PET-OMAD-S (machine-learned potential) predicts that Zr₂NiZnAl₂ in C2/m, monoclinic ((001)-plane biaxial strain: -3%) has an energy difference ΔE with respect to the unstrained lattice of 19.86 meV/atom and a direction-averaged in-plane stress σip (positive for tension) of -6.726 GPa.

PBEsol predicts that Ga₂AlAs₃ in P-4m2, tetragonal ((110)-plane biaxial strain: +3%) (remark: doubtful) has an energy difference ΔE with respect to the unstrained lattice of 13.27 meV/atom.

PET-OMAD-S (machine-learned potential) gives ZrSn₃S₆Te₂ in Cm, monoclinic ((001)-plane biaxial strain: +1.2%) an energy difference ΔE with respect to the unstrained lattice of 1.320 meV/atom and a direction-averaged in-plane stress σip (positive for tension) of 0.673 GPa.

EAM (force field) gives Ti₂Ag in I4/mmm, tetragonal (uniaxially strained by +3% along [110], zero transverse strain) an energy difference ΔE with respect to the unstrained lattice of 5.557 meV/atom and a uniaxial stress σ (positive in tension) of 3.232 GPa.

GFN1-xTB (tight binding) predicts that SnGeSi in Cm, monoclinic ((100)-plane biaxial strain: +1.6%) has an energy difference ΔE with respect to the unstrained lattice of 3.609 meV/atom and a direction-averaged in-plane stress σip (positive for tension) of 1.409 GPa.

SevenNet-l3i5+D3(BJ) (machine-learned potential) predicts that chromium dibromide (CrBr₂) in P-1, triclinic ((001)-plane biaxial strain: +1%) has an energy difference ΔE with respect to the unstrained lattice of 1.116 meV/atom and a direction-averaged in-plane stress σip (positive for tension) of 0.679 GPa.

PBEsol predicts that alpha-cristobalite silicon dioxide ((001)-plane biaxial strain: -1.5%) has an energy difference ΔE with respect to the unstrained lattice of 1.721 meV/atom and a direction-averaged in-plane stress σip (positive for tension) of -0.796 GPa.

LDA gives BiSbSe3 in Pnma (-3% uniaxial strain along [010], other dimensions held) an energy difference ΔE with respect to the unstrained lattice of 6.719 meV/atom and a uniaxial stress σ (positive in tension) of -2.779 GPa.